formula & symmetry & case & method & VBM depth below vacuum [eV] \\
\hline
Al5P3As2 & C2 & (100) surface, 17.6 Å film & PBEsol & 5.11 \\
ZrSn2S5Se & Cm & sheet, 2 layers & LDA & 6.28 \\